DFT results

[HSE06] layered perovskite K2SrTa2O7: computed least direct gap = 4.10 eV
[r2SCAN+rVV10] Na2Mn2OS2 (I4/mmm): largest altermagnetic splitting = 1.38 eV, mean altermagnetic splitting = 0.593 eV, lead of the best altermagnetic order over the best other = 0.4 meV per magnetic atom
[r²SCAN] SrFeOS (I2_12_12_1): magnetic moment = 0.00 μB per atom
[r²SCAN] sodium superoxide (NaO2) (Immm): computed band gap = 0.00 eV